Simulation summary

TiAl2 (space group P63/mmc), (10-10) slab, 4.4 Å film; PET-OMAD-S (machine-learned potential); surface energy 1.58 J/m²
Sc2Pd2Sn (space group R-3m), (0001) surface, 4.9 Å film; LDA (remark: doubtful: it includes the strain energy of another functional's geometry); surface energy 1.48 J/m²
TlCuHfS3 (space group Cmcm), (110) surface, 10.6 Å film; PET-OMAD-S (machine-learned potential); surface energy 0.55 J/m²
cobalt phosphosulfide (space group Pmn21), (0 1 0) slab, 8.7 Å film; PET-OMat-S (machine-learned potential); surface energy 1.27 J/m²
AgCu2Al (space group P4mm), (1 1 0) slab, 8.7 Å film; SevenNet-0 (machine-learned potential) (remark: doubtful: the cells may differ in a second way, such as a distortion that only some of them made, so their differences needn't come from the stated change); surface energy 0.95 J/m²
Sc2V2O7 (space group C2/m), (0 1 0) slab, 8.9 Å film; HSE06; surface energy 1.13 J/m²
Rh5AgIn4 (space group P4/mmm), (1 0 1) slab, 9.4 Å film; HSE12s (remark: doubtful: it includes the strain energy of another functional's geometry); surface energy 1.88 J/m²
MgZrCo (space group Cmcm), (001) surface, 11.9 Å film; vdW-DF-cx; surface energy 1.93 J/m²
VInF3 (space group C2/m), (0 1 0) slab, 8.0 Å film; PET-OMat-S (machine-learned potential); surface energy 0.27 J/m²
Pt2PdB (space group Cmcm), (1 0 0) slab, 6.7 Å film; r2SCAN; surface energy 1.59 J/m²
RuCo2Ag (space group P3m1), (11-20) slab, 3.9 Å film; r2SCAN; surface energy 1.92 J/m²
Mg3Zn2In (space group P4/mmm), (110) surface, 4.6 Å film; PET-OMat-S (machine-learned potential); surface energy 0.57 J/m²
ErVO4 (space group I41/a), (001) surface, 11.0 Å film; PET-OMat-S (machine-learned potential); surface energy 0.64 J/m²
TiVO4 (space group Imm2), (0 1 0) slab, 3.8 Å film; PBEsol; surface energy 0.52 J/m²
Ca4N2ClI (space group R-3m), (11-20) surface, 5.5 Å film; HSE06; surface energy 0.85 J/m²
WMoGeSi3 (space group Cmcm), (010) surface, 4.0 Å film; MACE-MPA-0 (machine-learned potential); surface energy 1.87 J/m²
InGa2P3 (space group C2/m), (1 0 0) slab, 17.9 Å film; MS-B86bl (remark: doubtful: it includes the strain energy of another functional's geometry); surface energy 0.69 J/m²
VIr8Ni2 (space group C2/m), (1 0 0) slab, 13.0 Å film; r2SCAN; surface energy 2.76 J/m²
Ba2SrSn2Sb4 (space group C2/m), (0 1 0) slab, 8.0 Å film; LDA (remark: doubtful: it includes the strain energy of another functional's geometry); surface energy 0.57 J/m²
Pd5Au (space group C2/m), (0 1 0) slab, 8.3 Å film; PET-OMat-S (machine-learned potential); surface energy 1.53 J/m²
Co6Cu (space group C2/m), (0 0 1) slab, 7.3 Å film; r2SCAN; surface energy 2.72 J/m²
MgTi3O6 (space group R-3), (11-20) surface, 10.3 Å film; HSE06; surface energy 1.17 J/m²
Mo2Zn (space group P-3m1), (10-10) slab, 11.5 Å film; PET-MAD-S 1.6 (machine-learned potential); surface energy 3.13 J/m²
TiCoNiZn (space group F-43m), (1 1 0) slab, 10.2 Å film; LDA (remark: doubtful: it includes the strain energy of another functional's geometry); surface energy 2.24 J/m²
Pd2Cu2Sn (space group C2/m), (110) surface, 10.1 Å film; optB88-vdW (remark: doubtful: it includes the strain energy of another functional's geometry); surface energy 1.38 J/m²
Ti5Ru6As (space group Immm), (0 0 1) slab, 12.9 Å film; HSE06 (remark: doubtful: it includes the strain energy of another functional's geometry); surface energy 3.02 J/m²
MgHg2Zn2Te5 (space group Imm2), (1 0 0) slab, 8.9 Å film; HSE06; surface energy 0.21 J/m²
K2PdS2 (space group Immm), (1 0 0) slab, 10.8 Å film; SCAN+rVV10 (remark: doubtful: it includes the strain energy of another functional's geometry); surface energy 1.04 J/m²
alpha-lithium azide, (0 1 0) slab, 11.5 Å film; HISS (remark: doubtful: it includes the strain energy of another functional's geometry); surface energy 0.17 J/m²
CaTl2Br4 (space group C2/m), (001) surface, 15.8 Å film; GAM (remark: doubtful: it includes the strain energy of another functional's geometry); surface energy 0.09 J/m²
ScNiAl (space group P-62m), (10-10) slab, 17.7 Å film; HSE06 (remark: doubtful: it includes the strain energy of another functional's geometry); surface energy 1.90 J/m²
LiGeBiTe3 (space group P3m1), (11-20) surface, 8.5 Å film; PET-OMat-S (machine-learned potential); surface energy 0.20 J/m²